[HSE06 (partly with r2SCAN force constants) + T-matrix] 3C-SiC [F-43m], Bi on Si's site, charge +1 (remark: not checked against measurements; the defect's scattering is probably a little low; a charged defect's resonance can depend on the cell's size; from a small supercell, whose images affect the defect strongly): lowest phonon scattering resonance frequency (sharp or broad) from phase-shift analysis = 3.6 THz